First-principles data

Formula, Case, Functional, Remark, Result
interstitial H in amorphous In-Zn-O with an In/Zn atomic ratio of 1/5, "averaged across sites, EF at the CBM, relative to half the H2 energy", hybrid DFT (HSE06), "a learned potential made the glass; not checked against measurements; some of its traps are shallow in r2SCAN, and may ionise in a larger cell", E_f (q = -1) 0.84 eV
CH2CHCCHCHCHC/Rh(111), -, rev-vdW-DF2, this method missed its lab check, reaction energy of formation from gaseous CH4 and gaseous H2 5.77 eV
CH3C(CH)(CH3)NH2/Ni(111), -, RPBE//rev-vdW-DF2, the same calculation in rev-vdW-DF2 missed its lab check, "reaction energy to form it from the gases CH4, NH3 and H2 4.32 eV"
"SiHCH3 on the silicon-terminated PtSi(011) surface, Miller index referred to axes b < a < c", -, optB88-vdW//rev-vdW-DF2, the same calculation in rev-vdW-DF2 missed its lab check, "reaction energy to form it from the gases CH4, SiH4 and H2 -0.32 eV"
interstitial O in amorphous In-Ga-O with an In/Ga atomic ratio of 1/2, "at a site where it rests at charge 0 as a peroxide ion, with O bonded to Ga at 1.97 Å, Ga at 1.99 Å, and O bonded to Ga at 2.13 Å, In at 2.23 Å, Fermi level at the conduction band minimum, against ½O2", HSE06 (relaxed in HSE06), "a learned potential made the glass; not checked against measurements, and a related check on crystals missed; one site in one model", E_f (q = 0) 1.14 eV; E_f (q = -1) 0.64 eV; E_f (q = -2) -0.91 eV
cyclo[CH2CHCHCHCHCH] adsorbed on N/Ti-terminated TiN(100), -, rev-vdW-DF2, this method missed its lab check, reaction energy of formation from gaseous CH4 and gaseous H2 5.74 eV
SiCl adsorbed on Si-terminated TaSi2(10-12), -, RPBE//rev-vdW-DF2, the same calculation in rev-vdW-DF2 missed its lab check, "reaction energy to form it from the gases SiH4, HCl and H2 -1.06 eV"
SiIN(C(CH3)(NCH3))(CH3) adsorbed on Sc/Si-terminated ScSi(010) (axes c < a < b), -, r2SCAN+rVV10//rev-vdW-DF2, "the same calculation in rev-vdW-DF2 missed its lab check; the program warned about an electronic state; some starts fell apart, so it may be short-lived", "formation energy with gas-phase CH4, NH3, SiH4, HI and H2 molecules as reference 1.61 eV"
Ni(CH2CHCH2)Cp adsorbed on Al/Ni-terminated NiAl(110), -, optB88-vdW//rev-vdW-DF2, the same calculation in rev-vdW-DF2 missed its lab check, "formation energy (against Ni(CH2CHCH2)Cp(g)) -0.69 eV; formation energy relative to Ni(s), CH4(g) and H2(g) 9.11 eV"
WCl2/W(110), -, optB88-vdW//rev-vdW-DF2, the same calculation in rev-vdW-DF2 missed its lab check, "formation energy relative to W(s), HCl(g) and H2(g) -2.87 eV"
Al(C2H5)(EtCp) adsorbed on Al-terminated RuAl(100), -, rev-vdW-DF2, this method missed its lab check, "formation energy relative to Al(s), CH4(g) and H2(g) 7.22 eV"
interstitial fluorine in low-density amorphous InGaZnO4 (5.53 g/cm³), "fluoride site at q = -1, F–Zn bond lengths 1.96, 2.09 and 2.18 Å, EF at the CBM, referenced to ½F2", HISS, a learned potential made the glass; not checked against measurements; one site in one model; includes a lasting rearrangement of the glass, E_f (q = -1) -4.36 eV
Si adatom on Mo(110), -, optB88-vdW//rev-vdW-DF2, the same calculation in rev-vdW-DF2 missed its lab check, reaction energy of formation from gaseous SiH4 and gaseous H2 -1.05 eV
CH3C(CH2)(CH3)N adsorbed on Si-terminated tetragonal MoSi2(112) precovered with 7.3 N per nm², 1.24 nm² cell, rev-vdW-DF2, "this method missed its lab check on clean surfaces; the surface itself rearranges; the layer rearranges into a higher form than its reference, and a lower one may exist; the layer has a lower arrangement that the search missed; may include a further rebuilding of the surface", "reaction energy to form it from the gases CH4, NH3 and H2 1.77 eV; adsorption energy penalty vs. the clean surface (positive = weaker binding) -0.05 eV"
"SiHCl2/NiSi(111) (Ni/Si termination, Cp precoverage 1.9 nm⁻²)", surface cell area 1.54 nm², RPBE//rev-vdW-DF2, the same calculation in rev-vdW-DF2 missed its lab check on clean surfaces, "reaction energy to form it from the gases HCl, SiH4 and H2 -1.92 eV"
Rh(CH3CH(CH2)CH3)F3 adsorbed on a (110)-oriented RhAl substrate with a mixed Al/Rh terminating layer, -, optB88-vdW//rev-vdW-DF2, the same calculation in rev-vdW-DF2 missed its lab check, "formation energy taking Rh(s), CH4(g), HF(g) and H2(g) as the reference states 0.40 eV"
CN on Co/Si-terminated CoSi2(110), -, r2SCAN+rVV10//rev-vdW-DF2, the same calculation in rev-vdW-DF2 missed its lab check, "reaction energy to form it from the gases CH4, NH3 and H2 2.47 eV"
CH2CHC on Co/Si-terminated CoSi(100), -, optB88-vdW//rev-vdW-DF2, the same calculation in rev-vdW-DF2 missed its lab check, reaction energy of formation from gaseous CH4 and gaseous H2 3.22 eV
CHCHCHC adsorbed on Si-terminated ZrSi2(021) (axes c < a < b), -, rev-vdW-DF2, this method missed its lab check, reaction energy of formation from gaseous CH4 and gaseous H2 4.20 eV
"NiF adsorbate on NiSi2(111), Si-terminated", -, optB88-vdW//rev-vdW-DF2, the same calculation in rev-vdW-DF2 missed its lab check, "formation energy relative to Ni(s), HF(g) and H2(g) -0.25 eV"
CH2CHC adsorbed on Ru(10-11), -, rev-vdW-DF2, this method missed its lab check, reaction energy of formation from gaseous CH4 and gaseous H2 1.84 eV
"Mo2N(001) slab (β phase, Mo/N termination) with CH2C(CH)NH2 adsorbed", -, r2SCAN+rVV10//rev-vdW-DF2, the same calculation in rev-vdW-DF2 missed its lab check; the program warned about an electronic state, "reaction energy to form it from the gases CH4, NH3 and H2 1.64 eV"
C on Si's site near the interface of nitrided SiO2 on 4H-SiC(11-20), "3.7 Å into the 4H-SiC from interface 2, at a site bonded to 4 C, Fermi level at the VBM of 4H-SiC, against graphite and Si", hybrid DFT (HSE06), one site in one model; not checked against measurements, E_f (q = +1) 4.16 eV; E_f (q = 0) 4.08 eV; E_f (q = -1) 7.39 eV; E_f (q = -2) 10.77 eV
near-interfacial oxygen vacancy in the Al2O3/GaN(0001) system, "Ga-face (0001) GaN/a-Al2O3 interface 1, site 4.8 Å into the Al2O3, bonded to 3 Al, EF = E_VBM of GaN, μ from O2 molecules", hybrid DFT (HSE06), one site in one model; not converged with the cell's size; not checked against measurements, E_f (q = +1) 4.52 eV